Calculated properties

When lithium at the mercury position (Li_Hg) in cinnabar-type mercury selenide (optimal growth conditions for forming the defect) is calculated with r²SCAN+rVV10 with HSE06 band edges (remark: further charges may be stable), the defect formation energy at mid-gap is 0.32 eV.
When a neutral oxygen vacancy (V_O) in MnO₈Sr₄Ti (space group Cmmm, orthorhombic) (lattice site 8o, fractional coordinates 0.25, 0, 0.25, O-rich environment) is calculated with r²SCAN+U, the total magnetic moment change ΔM is 2 μB.
When the (001) Ca₂CoO₆W surface (space group P2₁/c, monoclinic) (top layer a half-occupied layer of Ca₂O₂, then 2 O, from the bulk band edges) is calculated with r²SCAN+U, the EA is 1.09 eV.
When the (110) Rh₄Sc₅Si₁₀ surface (space group P4/mbm, tetragonal) (top layer 2 Si, then 2 Sc) is calculated with r²SCAN, the work function Φ is 4.47 eV.